DFT results

cassiterite (tin dioxide), pair made of a gallium atom occupying a tin lattice site and a gallium atom occupying a tin lattice site, charge -1, spin 1/2, about Cs symmetry, nucleus: Sn with 6 O at 2.05 to 2.10 Å, 3.64 Å from the atom with the most spin / HSE (remark: the isotropic part lacks core polarization) / isotropic ¹¹⁹Sn hyperfine coupling constant A_iso 9.79 MHz / A_dip(¹¹⁹Sn) (A∥ = A_iso + 2A_dip) -0.50 MHz
alpha-quartz SiO2 (P3221), Sn on Si's site next to Sn on Si's site, charge -1, spin 1/2, about C1 symmetry, nucleus: Sn with 4 O at 1.94 to 2.03 Å, part of the defect, 2.03 Å from the atom with the most spin / DD-PBE0 on HSE06 geometries (remark: a lower, rearranged state exists; the isotropic part lacks core polarization) / isotropic ¹¹⁹Sn hyperfine coupling constant A_iso -4675 MHz / A_dip(¹¹⁹Sn) (A∥ = A_iso + 2A_dip) -126 MHz